Simulation summary

crystal & symmetry & system & theory & remark & result \\
\hline
AlCu & C2/m & (001) surface, 13.0 Å film & PBE & - & density of states within about 0.2 eV of the Fermi level 0.262 states/eV per atom \\
AlB2-type TaB$_{2}$ & No. 191 & neutral interstitial oxygen atom, supercell of 24 atoms, under tantalum-rich conditions & r2SCAN & - & formation energy 2.42 eV \\
LaB$_{6}$(111) & No. 221 & 4.8 Å thick film & PBE & doubtful: it includes the strain energy of another functional's geometry & surface energy 1.64 J/m² \\
Sr$_{2}$TiSnO$_{6}$ & No. 87 & gallium-on-tin substitution, 1/4 substitution & RPBE & - & computed widest gap near the Fermi level 2.765 eV; computed gap between filled and empty levels 0.000 eV \\